{"formula": "ReVSi4", "sg": "C2/m", "xc": "PBEsol", "electronic density of states near the Fermi level (within about 0.2 eV) [states/eV per atom]": 0.159}